{"formula": "Hf3Si2", "sg": "P4/mbm, no. 127", "case": "(100) face, 17.4 Å film", "xc": "SevenNet-0 (machine-learned potential)", "surface energy γ [J/m^2]": 2.4}
{"formula": "Pb4CdS5", "sg": "I4, no. 79", "case": "(110) face, 6.5 Å film", "xc": "HSE06 hybrid DFT", "surface energy γ [J/m^2]": 0.2}
{"formula": "Sr2ZrSnO6", "sg": "P21/c, no. 14", "case": "(010) face, 8.7 Å film", "xc": "DFT (PBEsol)", "surface energy γ [J/m^2]": 1.3}
{"formula": "WRh3", "sg": "Pmmn, no. 59", "case": "(001) face, 14.2 Å film", "xc": "rev-vdW-DF2", "remark": "doubtful: it includes the strain energy of another functional's geometry", "surface energy γ [J/m^2]": 2.8}